Computed values

Q: What does r2SCAN+U give for a random alloy of Ba5V2.5Co2.5O14 [C2/m]?
A: The average V–O nearest-neighbor distance is 1.88 angstrom and the average Co–O nearest-neighbor distance is 1.95 angstrom.

Q: What does DFT (r2SCAN) give for a random alloy of ZrC0.733N0.267 [Fm-3m]?
A: The average Zr–C nearest-neighbor distance is 2.34 angstrom and the average Zr–N nearest-neighbor distance is 2.35 angstrom.

Task: estimate the DFT (r2SCAN) result for a substitutionally disordered alloy of LaxY1−xNbO4 (x = 0.1) [C2/c].
Answer: average La–O nearest-neighbor distance 2.46 angstrom and average Y–O nearest-neighbor distance 2.36 angstrom

Task: estimate the DFT (r2SCAN) result for a random alloy of Zn0.25Mn0.75Se [F-43m].
Answer: average Zn–Se nearest-neighbor distance 2.47 angstrom and average Mn–Se nearest-neighbor distance 2.53 angstrom

Q: What does DFT (r2SCAN) give for a substitutionally disordered alloy of CaNiCoGe2 [I4/mmm]?
A: The average Ni–Ge nearest-neighbor distance is 2.35 angstrom and the average Co–Ge nearest-neighbor distance is 2.33 angstrom.

Task: estimate the DFT (r2SCAN) result for a substitutionally disordered alloy of Y3Ga0.5Al0.5C [Pm-3m].
Answer: average Y–Ga nearest-neighbor distance 3.44 angstrom and average Y–Al nearest-neighbor distance 3.45 angstrom

Task: estimate the DFT (r2SCAN) result for a random alloy of Ga0.938Cu0.062N [P63mc].
Answer: average Ga–N nearest-neighbor distance 1.95 angstrom and average Cu–N nearest-neighbor distance 1.97 angstrom

Task: estimate the r2SCAN+rVV10 result for a substitutionally disordered alloy of Cu2CdSnTe2S2 [I-42m].
Answer: average Cu–Te nearest-neighbor distance 2.58 angstrom, average Cu–S nearest-neighbor distance 2.30 angstrom, average Cd–Te nearest-neighbor distance 2.80 angstrom, average Cd–S nearest-neighbor distance 2.57 angstrom, average Sn–Te nearest-neighbor distance 2.76 angstrom and average Sn–S nearest-neighbor distance 2.48 angstrom